Calculated properties

Sc-Fe-Ir compound Sc2Fe3Ir (R-3m, No. 166), up-up-down magnetic order by r2SCAN → net magnetization 0.38 μB per atom
Fe-Pt-Ni-Pd compound FePt4Ni2Pd (Pm, No. 6) by PBEsol → net magnetization 0.73 μB per atom
rubidium lithium rhodium oxide (Rb2Li2RhO4) (C2/m, No. 12), with the lattice vectors of K2Li2RhO4 by PBEsol → net magnetization 0.11 μB per atom
Fe2 O3 Pr2 Se2 (I4/mmm, No. 139) by HSE06 → net magnetization 1.33 μB per atom